Simulation summary

With ωB97X-D3(BJ), we obtain for gaseous Sc(OH) (name: hydroxoscandium) a Sc–O distance of 1.815 Å.